Computed values

The 24 Ga atoms in amorphous InGaZnO<sub>4</sub> with a low mass density of 5.24 g cm⁻³ (defect-free, quenched sample 2) was studied in DFT (r2SCAN) (remark: not checked against measurements; a learned potential made the glass), where its site-to-site standard deviation of the initial-state gallium 1s core-level shift equals 0.19 eV, its lowest Ga 1s binding energy relative to the mean over Ga atoms (initial state) equals -0.57 eV and its maximum initial-state Ga 1s binding-energy shift relative to the mean over these atoms equals 0.38 eV.